Calculated properties

At the HSE06 on r2SCAN geometries level, an O atom (bonded to 3 Ga; 3.00 Å from the defect) at an O vacancy holding one H (charge -1; as H on metal; the missing O was bonded to 3 In; nearest metals In at 1.6 Å, In at 2.1 Å, In at 2.2 Å, Ga at 2.9 Å and Ga at 3.5 Å) in InGaZnO4 quenched into the amorphous state at 3 K ps⁻¹ (remark: such values missed their lab check; a learned potential made the glass; metals trap two of the electrons, and in HSE06 such forms are almost never as stable as charge +1) shows an electric quadrupole coupling constant C_Q of the O-17 nucleus of 5.34 MHz.